Simulation summary

We ran PBEsol on BaSiN2 in Cmce and found that its ΔE_f is -1.3 eV atom⁻¹.

When CaLaInSn in F-43m is calculated with HSE06, the density of states within about 0.2 eV of the Fermi energy is 0.478 states/eV per atom and the average Fermi velocity is 7.781 10⁵ m/s.

We ran r²SCAN on tetragonal Ru3Ta4W in P4/mmm, tetragonal and found that its density of states within about 0.2 eV of the Fermi energy is 0.868 states/eV per atom.

When tetragonal SiTiZr in I4/mmm, tetragonal is calculated with mBEEF, the V/N is 17 Å3/atom.